Computed values

formula	space group	functional	formation enthalpy [eV atom⁻¹]	expt.
O4PaSm	P4/mmm	HSE06	-3.84	-
AlBrTe	Pbca	HSE06+D3	-0.81	-
Ca2NaNb4O12Sr	Pmmn	r²SCAN	-3.01	-
S3Sb2	R-3m	r2SCAN+D4	-0.24	S3Sb2 (amorphous, orange): formation enthalpy = -36 kcal/mol (298 K)